{"compound": "Sr2CeO4", "space_group": "Pbam, #55", "method": "DFT (r2SCAN)", "mean Bader basin volume (Sr) [Å³]": 17.1, "mean Bader basin volume (Ce) [Å³]": 16.1, "mean Bader basin volume (O) [Å³]": 16.0}
{"compound": "Fe5GaP", "space_group": "P4/mmm, #123", "method": "DFT (r2SCAN)", "mean Bader basin volume (Fe) [Å³]": 11.6, "mean Bader basin volume (Ga) [Å³]": 13.1, "mean Bader basin volume (P) [Å³]": 15.5}
{"compound": "PdCu4Au", "space_group": "P21/m, #11", "method": "DFT (r2SCAN)", "mean Bader basin volume (Pd) [Å³]": 15.8, "mean Bader basin volume (Cu) [Å³]": 11.2, "mean Bader basin volume (Au) [Å³]": 17.9}
{"compound": "β-Li2Te2O5", "method": "DFT (r2SCAN)", "mean Bader basin volume (Li) [Å³]": 3.1, "mean Bader basin volume (Te) [Å³]": 19.7, "mean Bader basin volume (O) [Å³]": 16.8}
{"compound": "Cs5Au2HCl", "space_group": "Cmcm, #63", "method": "r²SCAN+rVV10", "mean Bader basin volume (Cs) [Å³]": 39.4, "mean Bader basin volume (Au) [Å³]": 48.6, "mean Bader basin volume (H) [Å³]": 18.8, "mean Bader basin volume (Cl) [Å³]": 36.5}
{"compound": "K2Th(AsO4)2", "space_group": "P21/c, #14", "method": "DFT (r2SCAN)", "mean Bader basin volume (K) [Å³]": 19.3, "mean Bader basin volume (Th) [Å³]": 17.3, "mean Bader basin volume (As) [Å³]": 7.7, "mean Bader basin volume (O) [Å³]": 15.8}
{"compound": "LaPtCuIn2", "space_group": "P4/nmm, #129", "method": "DFT (r2SCAN)", "mean Bader basin volume (La) [Å³]": 23.5, "mean Bader basin volume (Pt) [Å³]": 27.8, "mean Bader basin volume (Cu) [Å³]": 18.2, "mean Bader basin volume (In) [Å³]": 20.9}
{"compound": "ScNbCu", "space_group": "P4/nmm, #129", "method": "DFT (r2SCAN)", "mean Bader basin volume (Sc) [Å³]": 11.7, "mean Bader basin volume (Nb) [Å³]": 21.8, "mean Bader basin volume (Cu) [Å³]": 18.8}
{"compound": "SrYRh2In4", "space_group": "Amm2, #38", "method": "DFT (r2SCAN)", "mean Bader basin volume (Sr) [Å³]": 18.3, "mean Bader basin volume (Y) [Å³]": 17.5, "mean Bader basin volume (Rh) [Å³]": 24.0, "mean Bader basin volume (In) [Å³]": 24.3}
{"compound": "NaFeAs", "space_group": "P4/nmm, #129", "method": "DFT (r2SCAN)", "mean Bader basin volume (Na) [Å³]": 9.7, "mean Bader basin volume (Fe) [Å³]": 13.7, "mean Bader basin volume (As) [Å³]": 33.3}
{"compound": "Zr5PtZn4", "space_group": "P4/mmm", "method": "DFT (r2SCAN)", "mean Bader basin volume (Zr) [Å³]": 16.1, "mean Bader basin volume (Pt) [Å³]": 24.5, "mean Bader basin volume (Zn) [Å³]": 19.7}
{"compound": "Ba2FePdO6", "space_group": "Fm-3m, #225", "method": "r²SCAN+U", "mean Bader basin volume (Ba) [Å³]": 20.5, "mean Bader basin volume (Fe) [Å³]": 7.3, "mean Bader basin volume (Pd) [Å³]": 10.6, "mean Bader basin volume (O) [Å³]": 11.8}
{"compound": "LaGaTeO6", "space_group": "P-31c", "method": "DFT (r2SCAN)", "mean Bader basin volume (La) [Å³]": 19.3, "mean Bader basin volume (Ga) [Å³]": 7.0, "mean Bader basin volume (Te) [Å³]": 8.4, "mean Bader basin volume (O) [Å³]": 14.3}
{"compound": "Mg7Cu2Ga2", "space_group": "C2/m", "method": "DFT (r2SCAN)", "mean Bader basin volume (Mg) [Å³]": 8.9, "mean Bader basin volume (Cu) [Å³]": 29.6, "mean Bader basin volume (Ga) [Å³]": 41.6}
{"compound": "OsO2F3", "space_group": "P21/c, #14", "method": "r²SCAN+rVV10", "mean Bader basin volume (Os) [Å³]": 9.8, "mean Bader basin volume (O) [Å³]": 14.1, "mean Bader basin volume (F) [Å³]": 13.2}
{"compound": "Rb3Pb2Br2Cl5", "space_group": "I4/mmm, #139", "method": "r²SCAN+rVV10", "mean Bader basin volume (Rb) [Å³]": 32.6, "mean Bader basin volume (Pb) [Å³]": 22.7, "mean Bader basin volume (Br) [Å³]": 50.1, "mean Bader basin volume (Cl) [Å³]": 35.9}